Computed values

LiAg₂AsO₄ (space group I4̄) by DFT (r2SCAN) -> average Bader charge of Li 0.90 e, average Bader charge of Ag 0.64 e, average Bader charge of As 2.79 e, average Bader charge of O -1.24 e
KAg₂MoBr₈ (space group P1̄) by r²SCAN+U+rVV10 -> average Bader charge of K 0.87 e, average Bader charge of Ag 0.61 e, average Bader charge of Mo 1.57 e, average Bader charge of Br -0.46 e
Sc3RhPtGa3Ge (space group P-6) by DFT (r2SCAN) -> average Bader charge of Sc 1.61 e, average Bader charge of Rh -1.41 e, average Bader charge of Pt -2.01 e, average Bader charge of Ga 0.04 e, average Bader charge of Ge -1.52 e
Y₃Zr₄ (space group P6₃/m) by DFT (r2SCAN) -> average Bader charge of Y 0.79 e, average Bader charge of Zr -0.58 e